DFT results

## Co4Ni8Pt in No. 12
r2SCAN results
shear modulus: 87.7 GPa
Young's modulus: 232 GPa
Poisson ratio: 0.32
density: 10.4 g/cm³
hydrostatic bulk modulus: 217 GPa
universal anisotropy index: 2.1

## Pb2B5O9Br in Pnn2
r2SCAN results
shear modulus: 43.6 GPa
Young's modulus: 109 GPa
Poisson ratio: 0.25
density: 5.30 g/cm³
hydrostatic bulk modulus: 71.3 GPa
universal anisotropy index: 1.1